[B2GP-PLYP-D3(BJ)//ωB97X-D3(BJ)] the gas-phase dissociative electron attachment e⁻ + Co(acac)(C4H6) → Co(acac)⁻ + 1,3-C4H6, acac: acetylacetonato, ligand: butadiene (remark: not checked against measurements): thermodynamic energy threshold E_thr at 0 K = 1.44 eV
[PBE0-D3(BJ)//ωB97X-D3(BJ)] gaseous In(NMe3), name: (trimethylamine)indium (remark: not checked against measurements): EA (adiabatic, anion made up of loosely associated fragments) = 0.13 eV, negative-ion vertical detachment energy (ion made up of loosely held fragments) = 0.45 eV
[GGA-PBEsol] (0001) face of beta-Si3N4 carrying 6.0 NH2 sites and 6.0 NH sites per nm², band of the scissor of NH2 bonded to Si (one mode per cell) at the reacting site before the step N-H* + B2H6 → N-B2H5* + H2, A_cell = 1.5 nm² (remark: such values missed their lab check in r2SCAN+rVV10): harmonic normal-mode frequency = 1442 cm⁻¹
[harmonic transition-state theory on r2SCAN+rVV10//rev-vdW-DF2] HCOOH* → HCO* + OH* on C2H5/Ru(0001) (C2H5 precoverage = 4.9 nm⁻²), lateral cell area: 1.02 nm² (remark: the same calculation in rev-vdW-DF2 missed its lab check on clean surfaces' barriers; the layer has a lower arrangement that the search missed; the search may have missed a lower arrangement of the layer): log10 of the forward rate coefficient in s⁻¹ at 200 °C = 9.6, log10 of the forward rate coefficient in s⁻¹ at 300 °C = 10.0, log10 of the forward rate coefficient in s⁻¹ at 400 °C = 10.3, lg(k_rev/s⁻¹) at 300 °C, site-normalised, unit coverages = 6.4
[LAK with a full core hole on r2SCAN geometries] amorphous InGaZnO4 of low density (5.24 g/cm³), O atom (neighbours Ga at 1.80 Å (which has 4 O), Zn at 1.91 Å (2 O), In at 2.12 Å (5 O); 3.22 Å from the defect) at an O vacancy (charge 0; the missing O was bonded to 2 In, 1 Ga and 1 Zn; nearest metals Ga at 1.6 Å, Zn at 1.7 Å, In at 2.5 Å, In at 3.2 Å and Ga at 3.8 Å), 1 eV broadening, energy scale calibrated to ZnO's measured peak (remark: not checked against measurements; a learned potential made the glass): O K-edge XAS peak cross-section (1st of 3 peaks) = 0.99 Mb, oxygen K-edge photoabsorption cross section at peak 2 of 3 = 0.68 Mb, absolute height of the 3rd of 3 oxygen K-edge absorption peaks = 0.51 Mb
[r²SCAN] amorphous In-Ga-Zn oxide (In:Ga:Zn = 3:1:2), O atom (neighbours Ga at 1.85 Å (which has 4 O), Zn at 2.00 Å (3 O), In at 2.05 Å (5 O), Zn at 2.42 Å (6 O); 2.78 Å from the defect) at an O vacancy (charge 0; the missing O was bonded to 1 In and 2 Zn; nearest metals Zn at 1.7 Å, Zn at 1.8 Å, In at 1.8 Å, In at 3.2 Å and Ga at 3.5 Å) (remark: such values missed their lab check; a learned potential made the glass): ¹⁷O QCC (C_Q) = 4.31 MHz, asymmetry ηQ of the quadrupole coupling tensor = 0.69
[r2SCAN+rVV10] non-polar Pbcn phase of Hf0.75Zr0.25O2 with 6.25% of the cations replaced by Mg and 3.12% of the O sites vacant for charge compensation, relaxed lattice parameters and positions (zero stress), one Hf23Zr7Mg2O62 SQS, no configurational averaging: volume per cation site = 36.24 Å³
[PBE0-D3(BJ)//ωB97X-D3(BJ)] gas-phase ion-pair formation e⁻ + GeMe3(NMe2) → GeMe3⁻ + NMe2⁺ (rearranged) + e⁻ (remark: not checked against measurements): thermodynamic energy threshold E_thr at 0 K = 7.87 eV